First-principles data

formula & space group & system & method & γ_surf [J m-2] \\
\hline
Pt5ZnAl2 & Cmmm & (311) surface & DFT (r2SCAN) & 1.9 \\
GeI2 & R-3m & (0001) surface & r2SCAN+rVV10 & 0.1 \\